DFT results

Calculations on ordered In0.6Ga0.4As0.2Sb0.8 (space group R3m, No. 160) with r²SCAN+rVV10 yield a density of states within about 0.2 eV of the Fermi energy of 0.025 states/eV per atom.
Calculations on BiInCsH (space group P3m1, No. 156) with RPA@r²SCAN yield an E_form of -0.31 eV atom⁻¹.
With MACE-MPA-0 (machine-learned potential), we obtain for Sn3Mg (space group Pm-3m, No. 221) (on the lattice of LaSn3) a lowest zone-center optical phonon frequency (negative if imaginary) of 19.39 cm^-1.
Calculations on VIr3 (space group Pm-3m) with PBEsol+DMFT yield a largest local d moment surviving at long times in the paramagnet of 0.120 Bohr magnetons, a largest instantaneous d-electron local moment of 1.812 Bohr magnetons and a ratio of the quasiparticle effective mass to the band mass of 1.092.
With rVV10, we obtain for C6H9N3S2 (space group P21, No. 4) (-1.2% biaxial strain in the (001) plane) an E_strained − E_unstrained of 0.175 meV/atom and an avg. in-plane stress (+ = tension) of -0.216 GPa.
Calculations on GaMn2Nb (space group Fm-3m, No. 225) (no spin) with MVS yield a density of states within about 0.4 eV of the Fermi energy of 1.343 states/eV per atom.
With DFT-PBEsol, we obtain for NbZnLaBaO6 (space group P1, No. 1) (-3% uniaxial strain along [001], other dimensions held) an E_strained − E_unstrained of 10.20 meV/atom and an axial stress under uniaxial loading (tensile positive) of -8.308 GPa.
Calculations on GaBa2O4 (space group I4/mmm, No. 139) with DFT-HSE06 yield a calculated VBM–CBM gap of 0.00 eV.
Calculations on SnSe2 (space group R-3m, No. 166) with RPA@r²SCAN yield an E_form of -0.43 eV atom⁻¹. Experimentally, SnSe2 (P-3m1) has a formation enthalpy of -0.4308 eV/atom (298 K).
Calculations on C4H8Cl2N8Zn (space group P21/c, No. 14) (at 6 GPa) with DFT (LDA) yield an electron effective mass of 2.01 m_0.
Calculations on B-type Y2O3 with DFT (LDA) yield a calculated VBM–CBM gap of 3.91 eV. Measurements on Y2O3 (Ia-3) find a band gap of 5.6 eV (approximate).
With DFT-r2SCAN, we obtain for Zr3Hf3GeSi2 (space group P-62m, No. 189) (+1.5% biaxial strain in the (11-20) plane) a V/N of 19.9 Å³ per atom.